* cubic diamond (C), substitutional N atom, neutral, 1 unpaired electron, 1e20 defects/cm³: HSE06 (partly with r2SCAN force constants) + T-matrix and Boltzmann transport (remark: the same calculation in r2SCAN missed its lab check; leaves out scattering by the defect's spin or reorientation; from a small supercell, whose images affect the defect strongly) mean inverse phonon lifetime at 4 THz from defect-induced force-constant changes alone 0.092 ns⁻¹, mean inverse phonon lifetime at 6 THz from defect-induced force-constant changes alone 0.51 ns⁻¹, mean inverse phonon lifetime at 8 THz from defect-induced force-constant changes alone 1.9 ns⁻¹, mean inverse phonon lifetime at 12 THz from defect-induced force-constant changes alone 15 ns⁻¹, mean inverse phonon lifetime at 16 THz from defect-induced force-constant changes alone 63 ns⁻¹, mean inverse phonon lifetime at 24 THz from defect-induced force-constant changes alone 55 ns⁻¹
* cubic BP, La replacing B, neutral, La relaxed off the site, 1e20 defects/cm³: PBEsol (partly with r2SCAN force constants) + T-matrix and Boltzmann transport (remark: the same calculation in r2SCAN missed its lab check; from a small supercell, whose images affect the defect strongly; the force constants are rough) mean inverse phonon lifetime at 1.5 THz from defect-induced force-constant changes alone 0.51 ns⁻¹, mean inverse phonon lifetime at 2 THz from defect-induced force-constant changes alone 2.5 ns⁻¹, mean inverse phonon lifetime at 3 THz from defect-induced force-constant changes alone 260 ns⁻¹, mean inverse phonon lifetime at 4 THz from defect-induced force-constant changes alone 99 ns⁻¹, mean inverse phonon lifetime at 6 THz from defect-induced force-constant changes alone 140 ns⁻¹, mean inverse phonon lifetime at 8 THz from defect-induced force-constant changes alone 140 ns⁻¹
* zinc-blende Ge0.5Si0.5 (F-43m, #216), Be replacing Si, ordered model, charge -2, no free-carrier scattering, 1e20 defects/cm³: HSE06 (partly with r2SCAN force constants) + T-matrix and Boltzmann transport (remark: the same calculation in r2SCAN missed its lab check on dopants that give free carriers; the change in the bonds probably reaches beyond the atoms calculated; the real, disordered material conducts heat much less well) mean inverse phonon lifetime at 0.5 THz from defect-induced force-constant changes alone 0.0034 ns⁻¹, mean inverse phonon lifetime at 1 THz from defect-induced force-constant changes alone 0.056 ns⁻¹, mean inverse phonon lifetime at 1.5 THz from defect-induced force-constant changes alone 0.32 ns⁻¹, mean inverse phonon lifetime at 2 THz from defect-induced force-constant changes alone 1.4 ns⁻¹, mean inverse phonon lifetime at 3 THz from defect-induced force-constant changes alone 18 ns⁻¹, mean inverse phonon lifetime at 4 THz from defect-induced force-constant changes alone 16 ns⁻¹
* ZnInGaO4 (R3m, #160), Na replacing Zn, ordered model, charge -1, no free-carrier scattering, 1e20 defects/cm³: r2SCAN + T-matrix and Boltzmann transport (remark: this method missed its lab check on dopants that give free carriers; the defect's scattering is probably a little low; the change in the bonds probably reaches beyond the atoms calculated; the real, disordered material conducts heat much less well) mean inverse phonon lifetime at 0.5 THz from defect-induced force-constant changes alone 0.011 ns⁻¹, mean inverse phonon lifetime at 1 THz from defect-induced force-constant changes alone 0.17 ns⁻¹, mean inverse phonon lifetime at 1.5 THz from defect-induced force-constant changes alone 1.2 ns⁻¹, mean inverse phonon lifetime at 2 THz from defect-induced force-constant changes alone 3.8 ns⁻¹, mean inverse phonon lifetime at 3 THz from defect-induced force-constant changes alone 41 ns⁻¹, mean inverse phonon lifetime at 4 THz from defect-induced force-constant changes alone 27 ns⁻¹
* MgO (Fm-3m), Ni on Mg's site, charge +2, no free-carrier scattering, 1e20 defects/cm³: r2SCAN + T-matrix and Boltzmann transport (remark: this method missed its lab check on dopants that give free carriers; the defect's scattering is probably a little low) mean inverse phonon lifetime at 2 THz from defect-induced force-constant changes alone 0.092 ns⁻¹, mean inverse phonon lifetime at 3 THz from defect-induced force-constant changes alone 0.43 ns⁻¹, mean inverse phonon lifetime at 4 THz from defect-induced force-constant changes alone 1.6 ns⁻¹, mean inverse phonon lifetime at 6 THz from defect-induced force-constant changes alone 29 ns⁻¹, mean inverse phonon lifetime at 8 THz from defect-induced force-constant changes alone 91 ns⁻¹, mean inverse phonon lifetime at 12 THz from defect-induced force-constant changes alone 140 ns⁻¹
* zinc-blende AlP (F-43m), Ta on Al's site, neutral, 2 unpaired electrons, 1e20 defects/cm³: HSE06 (partly with r2SCAN force constants) + T-matrix and Boltzmann transport (remark: the same calculation in r2SCAN missed its lab check; leaves out scattering by the defect's spin or reorientation) mean inverse phonon lifetime at 1 THz from defect-induced force-constant changes alone 0.069 ns⁻¹, mean inverse phonon lifetime at 1.5 THz from defect-induced force-constant changes alone 0.39 ns⁻¹, mean inverse phonon lifetime at 2 THz from defect-induced force-constant changes alone 1.4 ns⁻¹, mean inverse phonon lifetime at 3 THz from defect-induced force-constant changes alone 16 ns⁻¹, mean inverse phonon lifetime at 4 THz from defect-induced force-constant changes alone 65 ns⁻¹, mean inverse phonon lifetime at 6 THz from defect-induced force-constant changes alone 37 ns⁻¹
* beta-Si3N4, Nb replacing Si, charge +1, no free-carrier scattering, 1e20 defects/cm³: PBEsol (partly with r2SCAN force constants) + T-matrix and Boltzmann transport (remark: the same calculation in r2SCAN missed its lab check on dopants that give free carriers; the defect's scattering is probably a little low; this method makes the pure crystal's conductivity far too high) mean inverse phonon lifetime at 2 THz from defect-induced force-constant changes alone 1.2 ns⁻¹, mean inverse phonon lifetime at 3 THz from defect-induced force-constant changes alone 11 ns⁻¹, mean inverse phonon lifetime at 4 THz from defect-induced force-constant changes alone 18 ns⁻¹, mean inverse phonon lifetime at 6 THz from defect-induced force-constant changes alone 100 ns⁻¹, mean inverse phonon lifetime at 8 THz from defect-induced force-constant changes alone 90 ns⁻¹, mean inverse phonon lifetime at 12 THz from defect-induced force-constant changes alone 63 ns⁻¹
* zinc-blende AlAs, H interstitial defect, charge +1, no free-carrier scattering, 1e20 defects/cm³: PBEsol (partly with r2SCAN force constants) + T-matrix and Boltzmann transport (remark: the same calculation in r2SCAN missed its lab check on dopants that give free carriers; the defect's scattering is probably a little low; rough, as an atom is too loosely held to be harmonic) mean inverse phonon lifetime at 0.5 THz from defect-induced force-constant changes alone 28 ns⁻¹, mean inverse phonon lifetime at 1 THz from defect-induced force-constant changes alone 110 ns⁻¹, mean inverse phonon lifetime at 1.5 THz from defect-induced force-constant changes alone 61 ns⁻¹, mean inverse phonon lifetime at 2 THz from defect-induced force-constant changes alone 41 ns⁻¹, mean inverse phonon lifetime at 3 THz from defect-induced force-constant changes alone 45 ns⁻¹, mean inverse phonon lifetime at 4 THz from defect-induced force-constant changes alone 35 ns⁻¹
* 4H-SiC (P63mc), Se on C's site, 4H polytype, hexagonal (h) C site, neutral, 1e20 defects/cm³: r2SCAN + T-matrix and Boltzmann transport (remark: this method missed its lab check) mean inverse phonon lifetime at 2 THz from defect-induced force-constant changes alone 0.12 ns⁻¹, mean inverse phonon lifetime at 3 THz from defect-induced force-constant changes alone 0.64 ns⁻¹, mean inverse phonon lifetime at 4 THz from defect-induced force-constant changes alone 2.3 ns⁻¹, mean inverse phonon lifetime at 6 THz from defect-induced force-constant changes alone 20 ns⁻¹, mean inverse phonon lifetime at 8 THz from defect-induced force-constant changes alone 110 ns⁻¹, mean inverse phonon lifetime at 12 THz from defect-induced force-constant changes alone 91 ns⁻¹
* cubic In2O3, B interstitial defect, charge +3, no free-carrier scattering, 1e20 defects/cm³: HSE06 (partly with r2SCAN force constants) + T-matrix and Boltzmann transport (remark: the same calculation in r2SCAN missed its lab check on dopants that give free carriers; the defect's scattering is probably a little low) mean inverse phonon lifetime at 0.5 THz from defect-induced force-constant changes alone 0.18 ns⁻¹, mean inverse phonon lifetime at 1 THz from defect-induced force-constant changes alone 3.2 ns⁻¹, mean inverse phonon lifetime at 1.5 THz from defect-induced force-constant changes alone 19 ns⁻¹, mean inverse phonon lifetime at 2 THz from defect-induced force-constant changes alone 63 ns⁻¹, mean inverse phonon lifetime at 3 THz from defect-induced force-constant changes alone 150 ns⁻¹, mean inverse phonon lifetime at 4 THz from defect-induced force-constant changes alone 130 ns⁻¹
* zinc-blende InAs (F-43m, #216), N replacing As, neutral, 1e20 defects/cm³: HSE06 (partly with r2SCAN force constants) + T-matrix and Boltzmann transport (remark: the same calculation in r2SCAN missed its lab check) mean inverse phonon lifetime at 0.5 THz from defect-induced force-constant changes alone 0.011 ns⁻¹, mean inverse phonon lifetime at 1 THz from defect-induced force-constant changes alone 0.61 ns⁻¹, mean inverse phonon lifetime at 1.5 THz from defect-induced force-constant changes alone 12 ns⁻¹, mean inverse phonon lifetime at 2 THz from defect-induced force-constant changes alone 68 ns⁻¹
* sapphire (Al2O3), Si interstitial defect, charge +4, no free-carrier scattering, 1e20 defects/cm³: r2SCAN + T-matrix and Boltzmann transport (remark: this method missed its lab check on dopants that give free carriers; the defect's scattering is probably a little low) mean inverse phonon lifetime at 2 THz from defect-induced force-constant changes alone 2.7 ns⁻¹, mean inverse phonon lifetime at 3 THz from defect-induced force-constant changes alone 14 ns⁻¹, mean inverse phonon lifetime at 4 THz from defect-induced force-constant changes alone 43 ns⁻¹, mean inverse phonon lifetime at 6 THz from defect-induced force-constant changes alone 290 ns⁻¹, mean inverse phonon lifetime at 8 THz from defect-induced force-constant changes alone 260 ns⁻¹, mean inverse phonon lifetime at 12 THz from defect-induced force-constant changes alone 280 ns⁻¹
* argutite (GeO2), In replacing Ge, charge -1, no free-carrier scattering, 1e20 defects/cm³: HSE06 (partly with r2SCAN force constants) + T-matrix and Boltzmann transport (remark: the same calculation in r2SCAN missed its lab check on dopants that give free carriers; the defect's scattering is probably a little low) mean inverse phonon lifetime at 1.5 THz from defect-induced force-constant changes alone 0.22 ns⁻¹, mean inverse phonon lifetime at 2 THz from defect-induced force-constant changes alone 0.65 ns⁻¹, mean inverse phonon lifetime at 3 THz from defect-induced force-constant changes alone 4.7 ns⁻¹, mean inverse phonon lifetime at 4 THz from defect-induced force-constant changes alone 67 ns⁻¹, mean inverse phonon lifetime at 6 THz from defect-induced force-constant changes alone 58 ns⁻¹, mean inverse phonon lifetime at 8 THz from defect-induced force-constant changes alone 79 ns⁻¹
* GaSb-I, C replacing Ga, charge +1, no free-carrier scattering, 1e20 defects/cm³: PBEsol (partly with r2SCAN force constants) + T-matrix and Boltzmann transport (remark: the same calculation in r2SCAN missed its lab check on dopants that give free carriers; the defect's scattering is probably a little low; the host's gap nearly or wholly closes in this functional; sensitive to a small gap between the defect's levels) mean inverse phonon lifetime at 0.5 THz from defect-induced force-constant changes alone 0.016 ns⁻¹, mean inverse phonon lifetime at 1 THz from defect-induced force-constant changes alone 0.93 ns⁻¹, mean inverse phonon lifetime at 1.5 THz from defect-induced force-constant changes alone 32 ns⁻¹, mean inverse phonon lifetime at 2 THz from defect-induced force-constant changes alone 61 ns⁻¹, mean inverse phonon lifetime at 3 THz from defect-induced force-constant changes alone 11 ns⁻¹
* zincite (ZnO), Ti replacing Zn, charge +2, no free-carrier scattering, 1e20 defects/cm³: r2SCAN + T-matrix and Boltzmann transport (remark: this method missed its lab check on dopants that give free carriers; the defect's scattering is probably a little low) mean inverse phonon lifetime at 1.5 THz from defect-induced force-constant changes alone 1.4 ns⁻¹, mean inverse phonon lifetime at 2 THz from defect-induced force-constant changes alone 4.5 ns⁻¹, mean inverse phonon lifetime at 3 THz from defect-induced force-constant changes alone 39 ns⁻¹, mean inverse phonon lifetime at 4 THz from defect-induced force-constant changes alone 48 ns⁻¹
* zinc-blende GaP (F-43m, #216), Cu replacing Ga, charge -2, no free-carrier scattering, 1e20 defects/cm³: HSE06 (partly with r2SCAN force constants) + T-matrix and Boltzmann transport (remark: the same calculation in r2SCAN missed its lab check on dopants that give free carriers; the defect's scattering is probably a little low; the change in the bonds probably reaches beyond the atoms calculated) mean inverse phonon lifetime at 0.5 THz from defect-induced force-constant changes alone 0.0037 ns⁻¹, mean inverse phonon lifetime at 1 THz from defect-induced force-constant changes alone 0.064 ns⁻¹, mean inverse phonon lifetime at 1.5 THz from defect-induced force-constant changes alone 0.40 ns⁻¹, mean inverse phonon lifetime at 2 THz from defect-induced force-constant changes alone 2.1 ns⁻¹, mean inverse phonon lifetime at 3 THz from defect-induced force-constant changes alone 27 ns⁻¹
* rutile SnO2 (P42/mnm), V on Sn's site, charge +1, no free-carrier scattering, 1e20 defects/cm³: HSE06 (partly with r2SCAN force constants) + T-matrix and Boltzmann transport (remark: the same calculation in r2SCAN missed its lab check on dopants that give free carriers; the defect's scattering is probably a little low; the change in the bonds probably reaches beyond the atoms calculated; rough, as an atom is too loosely held to be harmonic) mean inverse phonon lifetime at 1.5 THz from defect-induced force-constant changes alone 1.4 ns⁻¹, mean inverse phonon lifetime at 2 THz from defect-induced force-constant changes alone 6.1 ns⁻¹, mean inverse phonon lifetime at 3 THz from defect-induced force-constant changes alone 100 ns⁻¹, mean inverse phonon lifetime at 4 THz from defect-induced force-constant changes alone 79 ns⁻¹, mean inverse phonon lifetime at 6 THz from defect-induced force-constant changes alone 48 ns⁻¹, mean inverse phonon lifetime at 8 THz from defect-induced force-constant changes alone 95 ns⁻¹
* corundum-type Ga2O3, P replacing Ga, charge +2, no free-carrier scattering, 1e20 defects/cm³: r2SCAN + T-matrix and Boltzmann transport (remark: this method missed its lab check on dopants that give free carriers; the defect's scattering is probably a little low) mean inverse phonon lifetime at 1.5 THz from defect-induced force-constant changes alone 0.73 ns⁻¹, mean inverse phonon lifetime at 2 THz from defect-induced force-constant changes alone 3.1 ns⁻¹, mean inverse phonon lifetime at 3 THz from defect-induced force-constant changes alone 48 ns⁻¹, mean inverse phonon lifetime at 4 THz from defect-induced force-constant changes alone 77 ns⁻¹, mean inverse phonon lifetime at 6 THz from defect-induced force-constant changes alone 71 ns⁻¹, mean inverse phonon lifetime at 8 THz from defect-induced force-constant changes alone 97 ns⁻¹
* 2H-AlN, Y replacing Al, neutral, 1e20 defects/cm³: r2SCAN + T-matrix and Boltzmann transport (remark: this method missed its lab check) mean inverse phonon lifetime at 2 THz from defect-induced force-constant changes alone 0.72 ns⁻¹, mean inverse phonon lifetime at 3 THz from defect-induced force-constant changes alone 4.7 ns⁻¹, mean inverse phonon lifetime at 4 THz from defect-induced force-constant changes alone 24 ns⁻¹, mean inverse phonon lifetime at 6 THz from defect-induced force-constant changes alone 200 ns⁻¹, mean inverse phonon lifetime at 8 THz from defect-induced force-constant changes alone 88 ns⁻¹, mean inverse phonon lifetime at 12 THz from defect-induced force-constant changes alone 28 ns⁻¹
* diamond-cubic Ge (Fd-3m, #227), substitutional Al atom, charge -1, no free-carrier scattering, 1e20 defects/cm³: HSE06 (partly with r2SCAN force constants) + T-matrix and Boltzmann transport (remark: the same calculation in r2SCAN missed its lab check on dopants that give free carriers) mean inverse phonon lifetime at 0.5 THz from defect-induced force-constant changes alone 0.0060 ns⁻¹, mean inverse phonon lifetime at 1 THz from defect-induced force-constant changes alone 0.11 ns⁻¹, mean inverse phonon lifetime at 1.5 THz from defect-induced force-constant changes alone 0.78 ns⁻¹, mean inverse phonon lifetime at 2 THz from defect-induced force-constant changes alone 11 ns⁻¹, mean inverse phonon lifetime at 3 THz from defect-induced force-constant changes alone 14 ns⁻¹, mean inverse phonon lifetime at 4 THz from defect-induced force-constant changes alone 4.6 ns⁻¹
* zinc-blende GaAs (F-43m), Bi on Ga's site, neutral, 1e20 defects/cm³: r2SCAN + T-matrix and Boltzmann transport (remark: this method missed its lab check) mean inverse phonon lifetime at 0.5 THz from defect-induced force-constant changes alone 0.21 ns⁻¹, mean inverse phonon lifetime at 1 THz from defect-induced force-constant changes alone 5.6 ns⁻¹, mean inverse phonon lifetime at 1.5 THz from defect-induced force-constant changes alone 170 ns⁻¹, mean inverse phonon lifetime at 2 THz from defect-induced force-constant changes alone 92 ns⁻¹, mean inverse phonon lifetime at 3 THz from defect-induced force-constant changes alone 43 ns⁻¹, mean inverse phonon lifetime at 4 THz from defect-induced force-constant changes alone 4.6 ns⁻¹
* cubic BAs (F-43m, #216), Hf replacing B, charge +1, Hf relaxed off the site, no free-carrier scattering, 1e20 defects/cm³: PBEsol (partly with r2SCAN force constants) + T-matrix and Boltzmann transport (remark: the same calculation in r2SCAN missed its lab check on dopants that give free carriers; from a small supercell, whose images affect the defect strongly) mean inverse phonon lifetime at 1.5 THz from defect-induced force-constant changes alone 0.91 ns⁻¹, mean inverse phonon lifetime at 2 THz from defect-induced force-constant changes alone 3.3 ns⁻¹, mean inverse phonon lifetime at 3 THz from defect-induced force-constant changes alone 30 ns⁻¹, mean inverse phonon lifetime at 4 THz from defect-induced force-constant changes alone 150 ns⁻¹, mean inverse phonon lifetime at 6 THz from defect-induced force-constant changes alone 83 ns⁻¹, mean inverse phonon lifetime at 8 THz from defect-induced force-constant changes alone 84 ns⁻¹
* monoclinic ZrO2, Sb replacing Zr, charge +1, no free-carrier scattering, 1e20 defects/cm³: r2SCAN + T-matrix and Boltzmann transport (remark: this method missed its lab check on dopants that give free carriers; the defect's scattering is probably a little low; the host's anharmonic force constants fit less well than usual) mean inverse phonon lifetime at 1.5 THz from defect-induced force-constant changes alone 11 ns⁻¹, mean inverse phonon lifetime at 2 THz from defect-induced force-constant changes alone 70 ns⁻¹, mean inverse phonon lifetime at 3 THz from defect-induced force-constant changes alone 58 ns⁻¹, mean inverse phonon lifetime at 4 THz from defect-induced force-constant changes alone 52 ns⁻¹, mean inverse phonon lifetime at 6 THz from defect-induced force-constant changes alone 65 ns⁻¹, mean inverse phonon lifetime at 8 THz from defect-induced force-constant changes alone 85 ns⁻¹
* wurtzite BeO (P63mc, #186), Zn replacing Be, neutral, 1e20 defects/cm³: PBEsol (partly with r2SCAN force constants) + T-matrix and Boltzmann transport (remark: the same calculation in r2SCAN missed its lab check) mean inverse phonon lifetime at 3 THz from defect-induced force-constant changes alone 0.34 ns⁻¹, mean inverse phonon lifetime at 4 THz from defect-induced force-constant changes alone 1.3 ns⁻¹, mean inverse phonon lifetime at 6 THz from defect-induced force-constant changes alone 12 ns⁻¹, mean inverse phonon lifetime at 8 THz from defect-induced force-constant changes alone 94 ns⁻¹, mean inverse phonon lifetime at 12 THz from defect-induced force-constant changes alone 64 ns⁻¹, mean inverse phonon lifetime at 16 THz from defect-induced force-constant changes alone 39 ns⁻¹